First-principles data

Calculations on La2ScSi2 (space group Immm) with HSE yield a wavenumber of the lowest-lying optical phonon at the Brillouin zone centre (negative if imaginary) of 92.66 cm^-1.

With GGA-PBEsol, we obtain for Cs2CoS2F (space group P-3m1) ([0001] axis strained uniaxially by +2.25%) (remark: without LO-TO splitting) a highest-frequency Γ mode without LO–TO splitting of 332 cm^-1.

With HISS, we obtain for LuAgO (space group P4/nmm) a calculated energy band gap of 0.00 eV.

Calculations on Cd3Zn3S5Te (space group P3m1) with GGA-PBEsol yield a calculated energy band gap of 0.00 eV.

With r²SCAN, we obtain for HfRh2Ni (space group P4/mmm) an E_f of -0.69 eV per atom.

Calculations on Ca2LaTaO6 (space group R-3) (ε_biax = -0.8% in the (0001) plane) with r²SCAN yield a cell length a of 5.879 Å, a c of 14.35 Å, a density of 5.755 g/cm3, an average nearest-neighbor distance of 2.097 Å, a minimum first-shell distance around Ca of 2.294 Å and a longest Ca bond length in the first coordination shell of 2.531 Å.

With BLYP, we obtain for WPt2 (space group Immm) ([100] axis strained uniaxially by -2.25%) (remark: doubtful) an E(ε) − E(0) of 8.087 meV atom⁻¹.

Calculations on K2SeCl4 (space group I4/mmm) with vdW-DF2 yield an E_f of -1.48 eV per atom.